DFT results

We ran DFT-r2SCAN on Ra5Nb5O17 [Immm, No. 71] and found that its modulus of elasticity in shear is 55 GPa and its E is 141 GPa.
When RhAuBe2 [Fm-3m, No. 225] is calculated with DFT-r2SCAN, the modulus of elasticity in shear is 57 GPa and the E is 155 GPa.
We ran DFT-r2SCAN on Co5Al [P-62m, No. 189] and found that its modulus of elasticity in shear is 79 GPa and its E is 209 GPa.
When HfZr2N4 [Pnma, No. 62] is calculated with DFT-r2SCAN, the modulus of elasticity in shear is 127 GPa and the E is 321 GPa.
We ran DFT-r2SCAN on CaGa2P2 [P6_3/mmc, No. 194] and found that its modulus of elasticity in shear is 54 GPa and its E is 129 GPa.
When LaPtGa2 [Cmcm, No. 63] is calculated with DFT-r2SCAN, the modulus of elasticity in shear is 36 GPa and the E is 96 GPa.
We ran DFT-r2SCAN on BaCuSb [P6_3/mmc, No. 194] and found that its modulus of elasticity in shear is 33 GPa and its E is 80 GPa.
We ran DFT-r2SCAN on face-centered cubic thorium and found that its modulus of elasticity in shear is 41 GPa and its E is 99 GPa. In the lab, it shows a shear modulus of 28 GPa (298 K, low reliability) and a Young's modulus of 71 GPa (298 K).
When double perovskite Ba2CoWO6 is calculated with r2SCAN+U, the modulus of elasticity in shear is 68 GPa and the E is 175 GPa.
When PbTi2O5 [Pmmn, No. 59] is calculated with r2SCAN+U, the modulus of elasticity in shear is 37 GPa and the E is 89 GPa.
When Hf2Ti2N3 [C2/m] is calculated with DFT-r2SCAN, the modulus of elasticity in shear is 138 GPa and the E is 345 GPa.
When Cs3Mo2N5 [I41] is calculated with DFT-r2SCAN, the modulus of elasticity in shear is 15 GPa and the E is 39 GPa.
When BaYMg17 [R3m, No. 160] is calculated with DFT (LDA), the modulus of elasticity in shear is 25 GPa and the E is 61 GPa.
When Ag2SnTe3 [Cc, No. 9] is calculated with DFT-r2SCAN, the modulus of elasticity in shear is 13 GPa and the E is 34 GPa.
When YbB4 [P4/mbm] is calculated with r2SCAN+rVV10, the modulus of elasticity in shear is 138 GPa and the E is 325 GPa.
When LiBC4N4 (lithium tetracyanoborate) [P-43m, No. 215] is calculated with r2SCAN+rVV10, the modulus of elasticity in shear is 5 GPa and the E is 14 GPa.
When Cr5O12 [Pbcn, No. 60] is calculated with r2SCAN+U, the modulus of elasticity in shear is 51 GPa and the E is 122 GPa.
We ran DFT-r2SCAN on Hf2TiN3 [P6_3/mmc, No. 194] and found that its modulus of elasticity in shear is 158 GPa and its E is 396 GPa.
We ran r2SCAN+U on Fe13O15 [P-1, No. 2] and found that its modulus of elasticity in shear is 67 GPa and its E is 175 GPa.
We ran r2SCAN+rVV10 on AgTaWO6 [R3, No. 146] and found that its modulus of elasticity in shear is 31 GPa and its E is 86 GPa.
We ran DFT-r2SCAN on Bi3GaS6 [Cmc2_1, No. 36] and found that its modulus of elasticity in shear is 16 GPa and its E is 44 GPa.
When Zr3Fe2Si3 [Cmcm] is calculated with DFT-r2SCAN, the modulus of elasticity in shear is 94 GPa and the E is 233 GPa.
When Ca2GeO4 (calcium orthogermanate) [I4_1/acd, No. 142] is calculated with DFT-r2SCAN, the modulus of elasticity in shear is 76 GPa and the E is 196 GPa.
We ran r2SCAN+rVV10 on Sc5HfC4 [C2/m] and found that its modulus of elasticity in shear is 89 GPa and its E is 215 GPa.
We ran r2SCAN+U on BaSrNiWO6 [F-43m, No. 216] and found that its modulus of elasticity in shear is 81 GPa and its E is 205 GPa.
We ran DFT-r2SCAN on Mg2Ge3O8 [P4_332, No. 212] and found that its modulus of elasticity in shear is 63 GPa and its E is 167 GPa.
When ZrOsGe [P-62m, No. 189] is calculated with DFT-r2SCAN, the modulus of elasticity in shear is 105 GPa and the E is 271 GPa.
When LiHg12 [Im-3] is calculated with r2SCAN+rVV10, the modulus of elasticity in shear is 4 GPa and the E is 13 GPa.
When MgNi8Co3(PO4)8 [P1] is calculated with r2SCAN+U, the modulus of elasticity in shear is 58 GPa and the E is 147 GPa.
We ran r2SCAN+rVV10 on ZnBeTe2 [I-42d] and found that its modulus of elasticity in shear is 33 GPa and its E is 83 GPa.
When Mo3Si4 [I4/mmm] is calculated with DFT-r2SCAN, the modulus of elasticity in shear is 175 GPa and the E is 418 GPa.
We ran DFT-r2SCAN on Cu2HgSiSeS3 [Cm, No. 8] and found that its modulus of elasticity in shear is 29 GPa and its E is 77 GPa.